First-principles data

* TiSi4C5 (R3m), Sb substituting for Si (site 2 of 4), 1 in 16: LDA calculated width of the largest electronic gap close to E_F 1.418 eV, calculated occupied-unoccupied gap 0.000 eV
* WHfO4 (P4/mmm), neutral antisite hafnium on the tungsten sublattice, 24 atoms/cell: PBEsol mean radial displacement of the defect's first coordination shell (positive outward) 0.034 Å, largest displacement of a host atom 0.045 Å
* beta-Mg2P2O7, (110) slab, 15.0 Å thick layer: HSE06@PBE VBM depth below vacuum 8.73 eV
* Ba4F4BrClI2 (I4mm): r2SCAN formation energy -3.41 eV atom⁻¹
* Ge5SiN8 (I-4), antimony substituting for germanium (site 1 of 2), 1 out of 10: WC (remark: doubtful: the moment doesn't fit the electron count, so bands are partly filled on this k-mesh) total magnetic moment per cell 0.521 μ_B, largest on-site spin moment 0.088 μ_B
* InAu7O4 (C2/m), neutral O interstitial, 36-atom cell, from the pure elements: r2SCAN formation enthalpy -1.63 eV
* Au, (311) film, about 9 Å thick, with Al for the outermost Au: PBE electronic DOS in a window of about ±0.2 eV centered on the Fermi energy 0.370 states/eV per atom
* Hf2LaKO6 (I-42m): PBEsol calculated bandgap energy 4.06 eV
* SrH4O3 (Pmc21), sheet, 2 layers: MACE-MPA-0+D3(BJ) (machine-learned potential) cleaving energy 1.24 J/m^2
* Hf2S3Se (Cm), 2D sheet, number of layers: 1: PBE+D3(BJ) average nearest-neighbor distance ⟨d_NN⟩ 2.564 Å, z_max − z_min of the atomic positions 3.085 Å, a-axis length 3.644 Å, lattice parameter b 6.305 Å
* InTlS2-II, (11-20) slab, 3.8 Å thick layer: PBEsol average nearest-neighbor distance ⟨d_NN⟩ 2.619 Å, geometric slab thickness excluding atomic radii 2.133 Å, smallest interatomic separation 2.485 Å
* SnGeSe4 (P2/m), 2D sheet, number of layers: 1: PBE+D3(BJ) formation energy -0.16 eV atom⁻¹
* Re2Al (I4/mmm), Ti substituting for Re, 1 in 18: revPBE electronic DOS in a window of about ±0.4 eV centered on the Fermi energy 0.442 states/eV per atom
* Ba2TiNbO6 (P4/mmm), neutral Ti-on-Ba antisite, 30-atom cell, from the pure elements: r2SCAN formation enthalpy 4.05 eV
* Re3Ir (I4/mmm), neutral Ir vacancy, 32-atom cell: PBEsol electronic DOS in a window of about ±0.4 eV centered on the Fermi energy 0.781 states/eV per atom
* TaScC2 (R-3m), nitrogen substituting for carbon, 1 out of 14: PBEsol electronic DOS in a window of about ±0.4 eV centered on the Fermi energy 0.155 states/eV per atom